orthorhombic AuAsTe [#29], 2D sheet, 1-layer-thick film | HSE06+D3 | ionisation energy: 5.03 eV
(100) orthorhombic K2PtAs2 surface [#63], 12.6 Å slab | HISS | ionisation energy: 2.80 eV
(010) monoclinic ordered RbCl0.8I0.2 surface [#12], 9.4 Å slab | DFT (r2SCAN) | ionisation energy: 5.44 eV
Co2TeO3Cl2, selenium on the oxygen site (Se_O) (site 2 of 2) in a sheet, 1 in every 12 substituted | HISS (remark: doubtful) | ionisation energy: 8.53 eV
tolbachite (copper dichloride), 2D sheet, 2 monolayers | DFT (LDA) | ionisation energy: 6.85 eV
(11-20) trigonal ordered In0.5Ga0.5P0.5Sb0.5 surface [#156], 4.2 Å slab | DFT (r2SCAN) | ionisation energy: 5.46 eV
(001) tetragonal YAgS2 surface [#113], 8.2 Å slab | r2SCAN+SOC | ionisation energy: 5.70 eV
ZnIn2GeN4 [I-42m], (100) surface, 11.9 Å film | HISS | ionisation energy: 6.64 eV
Li2BaCaP2 [P-3m1], (11-20) surface, 6.6 Å film | DFT (PBEsol) | ionisation energy: 3.37 eV
rhombohedral Hf3N4 (trihafnium tetranitride) [#166], (11-20) surface, 8.5 Å slab | hybrid DFT (HSE06) | ionisation energy: 3.75 eV
(010) monoclinic ordered Cd0.75Zn0.25S0.75Te0.25 surface [#8], 8.3 Å slab | DFT (r2SCAN) | ionisation energy: 6.06 eV
(100) orthorhombic ordered AlAs0.2Sb0.8 surface [#44], 6.4 Å slab | hybrid DFT (HSE06) | ionisation energy: 5.43 eV
(010) monoclinic ordered Cd0.8Hg0.2S0.8Te0.2 surface [#8], 6.3 Å slab | HISS | ionisation energy: 6.42 eV
Ba2ThCu2Se5 [C2/m], (010) surface, 6.3 Å film | DFT (r2SCAN) | ionisation energy: 3.75 eV
(010) monoclinic ordered Sn0.4Ge0.6Se0.8Te0.2 surface [#8], 4.1 Å slab | HISS+SOC | ionisation energy: 5.36 eV
(11-20) trigonal LaCu2InO4 surface [#164], 3.6 Å slab | hybrid DFT (HSE06) | ionisation energy: 5.12 eV
InCrS3, chlorine on the sulfur site (Cl_S) (next to 1 Cr and 2 In) in a sheet, 1 in every 12 substituted | DFT (r2SCAN) (remark: doubtful) | ionisation energy: 5.46 eV
(010) arsenopyrite-type FeAsTe surface, 9.1 Å slab | EV93 | ionisation energy: 4.59 eV
(100) orthorhombic FrAuSe surface [#63], 10.9 Å slab | hybrid DFT (HSE06) | ionisation energy: 4.44 eV
AuGaSe2 [P42/m], (101) surface, 13.2 Å film | hybrid DFT (HSE06) | ionisation energy: 6.55 eV
(010) orthorhombic BaHOBr surface [#62], 6.5 Å slab | r2SCAN+rVV10 | ionisation energy: 6.01 eV
(010) orthorhombic ordered Ga0.6Al0.4P0.8Sb0.2 surface [#44], 7.9 Å slab | HISS | ionisation energy: 5.38 eV
(001) orthorhombic BaMgO2 surface [#62], 12.0 Å slab | TM | ionisation energy: 4.86 eV
Cs2RbScF6 [Fm-3m], (110) surface, 13.2 Å film | DFT (LDA) | ionisation energy: 7.07 eV
(110) cubic Cs2KNiF6 surface [#225], 6.3 Å slab | hybrid DFT (HSE06) | ionisation energy: 7.11 eV
(11-20) trigonal MgPb2S2Se surface [#156], 4.1 Å slab | DFT (r2SCAN) | ionisation energy: 5.42 eV
monoclinic ZrSe3 (zirconium triselenide) [#11], 2D sheet, 2 monolayers | DFT (LDA) | ionisation energy: 5.41 eV
ZrO2 [C2/m], (010) surface, 7.4 Å film | vdW-DF3-opt1 | ionisation energy: 6.44 eV
SrGaTaO5 [C2/c], (010) surface, 9.2 Å film | DFT (PBEsol) | ionisation energy: 5.73 eV
(100) tetragonal Ag2InBS4 surface [#82], 5.5 Å slab | HISS | ionisation energy: 6.25 eV
orthorhombic ZnO (zinc monoxide) [#61], (010) surface, 9.6 Å slab | vdW-DF2 | ionisation energy: 6.36 eV [experimental value: ZnO (P63mc): ionisation energy 7.7 eV (hole-blocking layer, quoted as HOMO level)]
(100) monoclinic BaCuBSe3 surface [#12], 5.1 Å slab | DFT (r2SCAN) | ionisation energy: 4.08 eV